Calculated properties

monoclinic iron nickel phosphide (Fe3NiP8) (space group P2/m)
functional: r²SCAN
electrons per atom (filled shells, Fe 3d): 7.0
band centre from the Fermi level (filled shells, Fe 3d): -2.25 eV
electrons per atom (filled shells, Ni 3d): 8.7
band centre from the Fermi level (filled shells, Ni 3d): -3.39 eV
electrons per atom (filled shells, P 3p): 3.4
band centre from the Fermi level (filled shells, P 3p): -4.49 eV

VMo4Ir5 (space group P4/mmm)
functional: r²SCAN
states at the Fermi level per eV per atom of its element (V 3d): 1.33
states at the Fermi level per eV per atom of its element (Mo 4d): 0.57
states at the Fermi level per eV per atom of its element (Ir 5d): 0.35

rhombohedral manganese palladium copper antimonide (Mn2PdCuSb2) (space group R3m)
functional: r²SCAN
sizes of spin moments (with spin-orbit coupling, Mn): 4.24 μB
net spin moment (with spin-orbit coupling): 9.05 μB per formula unit

orthorhombic lithium scandium tantalum nitride (LiSc2TaN4) (space group Fmm2)
functional: r²SCAN
electron density of states mass: 0.81 m_e
effective density of conduction states at 300 K: 1.8e+19 per cm³
distance to the next conduction band: 1.56 eV
hole mass: 0.93 m_e
hole density of states mass: 2.0 m_e
effective density of valence states at 300 K: 7.2e+19 per cm³

orthorhombic strontium magnesium silicide (SrMg5Si3) (space group Cmcm)
functional: r²SCAN
interband ε2 (3 eV): 26
interband ε2 (5 eV): 4.8

monoclinic ruthenium silver antimonide (RuAgSb6) (space group C2/m)
functional: r2SCAN+rVV10
computed band gap with spin-orbit coupling: 0.00 eV

cubic Ti-Mo-Cr-Mn compound TiMoCrMn (space group F-43m)
functional: r²SCAN
interband ε2 (3 eV): 28
interband ε2 (5 eV): 13

anti-K2NiF4-type Sr4P2O
functional: r2SCAN+rVV10
bulk over shear modulus: 1.48
longitudinal sound speed: 5.24 km/s
transverse sound speed: 3.12 km/s
mean sound speed: 3.46 km/s
Debye temperature: 347 K
minimum lattice thermal conductivity: 0.73 W/(m K)